Simulation summary

1. Ti-Sn compound Ti3Sn (space group No. 123): N12 enthalpy of formation -0.37 eV/atom